Computed values

At the DFT (PBEsol) level, Al$_{3}$BN$_{2}$P$_{2}$ in P$\bar{4}$m2 (under uniaxial strain of +1.6% in the [001] direction) shows a bulk modulus of 149 GPa.